trigonal Nb3CO2 (P-3m1)
functional: MACE-MPA-0 (machine-learned potential)
C44: 41.98 GPa
isotropic Poisson ratio (VRH): 0.388
polycrystalline longitudinal sound velocity: 6.316 km/s
polycrystalline shear wave velocity: 2.707 km/s
θD^el: 406.2 K

HfMoN2 (P-6m2)
functional: PET-OMat-S (machine-learned potential)
C44: 118.8 GPa
isotropic Poisson ratio (VRH): 0.310
polycrystalline longitudinal sound velocity: 6.227 km/s
polycrystalline shear wave velocity: 3.270 km/s
θD^el: 493.4 K

In2Ga3SbAs4 (R3m)
functional: PET-MAD-S 1.6 (machine-learned potential)
C44: 27.99 GPa
isotropic Poisson ratio (VRH): 0.269
Vickers hardness predicted by an empirical model: 4.564 GPa
polycrystalline longitudinal sound velocity: 4.193 km/s
polycrystalline shear wave velocity: 2.357 km/s
θD^el: 262.7 K

Sn3Si7 (I-4m2)
functional: PET-OMAD-S (machine-learned potential)
C44: 32.68 GPa
isotropic Poisson ratio (VRH): 0.314
Vickers hardness predicted by an empirical model: 4.437 GPa
polycrystalline longitudinal sound velocity: 5.302 km/s
polycrystalline shear wave velocity: 2.759 km/s
θD^el: 319.7 K